Computed values

Crystal & Space group & Case & Method & Result \\
\hline
V3W5 & P4/mmm & - & DFT (r2SCAN) & ΔH$_f$ -0.09 eV/atom \\
cubic Sr$_6$In$_2$N(100) & No. 225 & - & DFT (r2SCAN) & specific surface energy 0.51 J/m^2 \\
rhombohedral Pr$_3$BiO$_6$(0001) & No. 148 & - & DFT (r2SCAN) & r2SCAN-calculated energy of nondissociative adsorption of H$_2$ -0.12 eV \\
rhombohedral NaZr$_2$N$_3$O$_{12}$ & No. 167 & spin-unpolarized & hybrid DFT (HSE06) & computed minimum direct band gap 4.92 eV; calculated density 3.35 g/cm³ \\